formula  system  method  remark  result
Ge(111), with one H on each top Ge atom  etch step (*Ge)GeH3 → *GeH + GeH2(g) (GeH2 leaving), 1.25 nm² cell  r²SCAN+rVV10  -  outward dipole difference per cell, μ_final − μ_initial, between the surfaces after and before the step, with any gaseous product desorbed -0.01 e Å
otherwise clean InP(001)-2×4 with mixed dimers  reaction AsH2C(CH3)3(g) + Cl* → AsHC(CH3)3* + HCl(g) (exchange with a surface group; the molecule's H atom bonds to the surface group's Cl atom, and the rest of the molecule stays on the surface) at a surface In atom, a neighbouring P bears H, 2.77 nm² cell  r²SCAN+rVV10  -  Δμ_⊥ per cell (TS minus unreacted surface, positive toward vacuum) 0.88 e Å; shift in the cell's dipole toward the vacuum after the step and purge of any gaseous product, referenced to the pre-step surface 1.25 e Å
H-terminated Si(100)-(2×1) (one H per dimer atom)  etch step (*Si)2(*SiH)SnH + H(g) → (*Si)2SnH2 + *SiH• (H• breaking the Sn-Si dimer bond, from the Sn side; Sn in place of the reacting Si atom), cell area 1.18 nm²  r²SCAN+rVV10  -  change in the slab's outward dipole per simulation cell from the unreacted surface to the products before desorption -0.02 e Å
α-cristobalite SiO2(101) surface with 4.9 single silanols/nm²  etch step (*CH2)2(*O)SiF + HF(g) + H2O(g) → (*CH2)2SiF2 + *OH + H2O(g) (HF breaking the Si-O back bond, with H2O as the proton's relay; CH2 in place of two of the site's O neighbours), cell area 1.63 nm²  r²SCAN+rVV10  -  outward dipole difference per cell, μ_final − μ_initial, between the surfaces after and before the step, with any gaseous product desorbed -0.08 e Å
Si0.5Ge0.5(100)-(2×1):H (one H per dimer atom)  etch step H2O2(g) → H2O (near the surface, with no covalent bond to it) + O (on the site's neighbour Ge and a further Ge), with the surface's Ge-Ge parted (the first reaction of H2O2 near the Si-Ge back bond of (*Ge)(*GeH)(*Si)SiH), near the site: one Ge that starts bonded to Si at 2.40, Ge at 2.43, Ge at 2.45 and Ge at 2.45 Å, 1.22 nm² cell  r²SCAN+rVV10  one random arrangement of the alloy  Δμ_⊥ per cell (initial surface → TS, outward positive) -0.14 e Å; charge q on the reacting Ge at the TS geometry by Hirshfeld partitioning 0.05 e
hydroxylated α-Al2O3(0001), with 15.3 bridging OH per nm²  reaction O-H* + TiBr4 → O-TiBr3* + HBr (first ligand exchange), 1.37 nm² cell  r²SCAN+rVV10  -  shift in the cell's dipole toward the vacuum after the step and purge of any gaseous product, referenced to the pre-step surface -1.24 e Å
amorphous InGaZnO4 with a surface OH density of 6.9 nm⁻²  reaction O-H* + Zr(NMe2)4 → O-Zr(NMe2)3* + HNMe2 (first ligand exchange), cell area 1.16 nm²  r²SCAN+rVV10  one patch of a glass that a learned potential made  shift in the cell's dipole toward the vacuum after the step and purge of any gaseous product, referenced to the pre-step surface -0.05 e Å
fluorinated bixbyite Y2O3(111) at a bridging F coverage of 3.1 nm⁻²  etch step *YF2 + *O + HF(g) + HF(g) → *YF2-F + *O-H + HF(g) (HF splitting its H-F bond over YF2 and O, with a second HF as the proton's relay), cell area 1.94 nm²  r²SCAN+rVV10  -  outward dipole difference per cell, μ_final − μ_initial, between the surfaces after and before the step, with any gaseous product desorbed -0.36 e Å
β-Si3N4(0001) with OH and NH coverages of 6.0 and 6.0 nm⁻²  etch step (*N)Si(OH)3 + H2O(g) + H2O(g) → *NH + H2O(g) + Si(OH)4(g) (H2O breaking the last Si-N back bond, with a second H2O as the proton's relay; once the site has reacted with 2 H2O), cell area 1.50 nm²  r²SCAN+rVV10  the reference surface relaxed to a lower form; the surface is metastable, as it has a lower form  Δμ_⊥ per cell (initial surface → TS, outward positive) 0.09 e Å; outward dipole difference per cell, μ_final − μ_initial, between the surfaces after and before the step, with any gaseous product desorbed 0.03 e Å
H-covered Si(001)-2×1, strained by −3.0% in its plane  neutral N atom on Si's site, 2.22 nm² cell  r²SCAN+rVV10  -  change in the cell's outward dipole (with N in the top atomic layer, without that site's H, from the slab with N in the ninth atomic layer) 0.00 e Å
anatase TiO2(101), bare  reaction Zr(NMe2)4 → Zr(NMe2)3* + NMe2* (dissociative adsorption), cell area 1.16 nm²  r²SCAN+rVV10  crowded by its periodic images; the saddle covers only a later part of the step  Δμ_⊥ per cell (TS minus unreacted surface, positive toward vacuum) 0.80 e Å
rutile-type SnO2(110) bearing 4.7 terminal F/nm² and 4.7 bridging F/nm² after fluorination  etch step *SnF2 + HCl(g) → *SnF2-Cl + H (on 1 O) (HCl splitting its H-Cl bond), one Sn whose initial neighbour distances are O 2.02, O 2.02, O 2.03, O 2.03, F 2.08, F 2.08 Å, in a 1.29 nm² cell  r²SCAN+rVV10  sensitive to the slab's thickness  change in the slab's outward dipole per simulation cell from the unreacted surface to the products before desorption -0.03 e Å
(110) face of GaSb with no preadsorbed species  etch step *GaCl + HCl(g) → *GaCl-Cl + H (on 1 Sb) (HCl splitting its H-Cl bond; once the site has reacted with 1 HCl), cell area 1.58 nm²  r²SCAN+rVV10  the saddle covers only a later part of the step  Δμ_⊥ per cell (initial surface → TS, outward positive) -0.03 e Å
hydroxylated monoclinic HfO2(001), with 7.6 bridging OH per nm²  reaction O-H* + BCl3 → O-BCl2* + HCl (first ligand exchange), cell area 1.06 nm²  r²SCAN+rVV10  -  shift in the cell's dipole toward the vacuum after the step and purge of any gaseous product, referenced to the pre-step surface -0.43 e Å
H/4H-SiC(000-1) at a coverage of one H on every surface C site  etch step (*Si)3CH + F2(g) → (*Si)2CHF + *SiF (F2 breaking the C-Si back bond), cell area 0.98 nm²  r²SCAN+rVV10  on the hexagonally stacked one of this polytype's two terraces  outward dipole difference per cell, μ_final − μ_initial, between the surfaces after and before the step, with any gaseous product desorbed -0.40 e Å
bare AlN (10-10) surface  reaction AsH3(g) → AsH2* + H* (dissociative adsorption; AsH2 goes to the Al atom and H to the N atom) at two bonded surface atoms (bare Al and bare N), cell area 1.23 nm²  r²SCAN+rVV10  -  Δμ_⊥ per cell (TS minus unreacted surface, positive toward vacuum) 0.21 e Å; change in the supercell's outward dipole moment upon forming the adsorbed products from the surface before the step -0.31 e Å